Simulation summary

Sn$_{2}$ZrTiO$_{6}$ [P4mm, no. 99]; PBEsol; volume per atom: 13.4 Å^3/atom